monoclinic BaUI6 (Cc, No. 9) by r2SCAN+rVV10 → valence-band hole effective mass at an angle of 17° to the reciprocal axis a* 22 m_e, hole effective mass at 17° from the c axis 42 m_e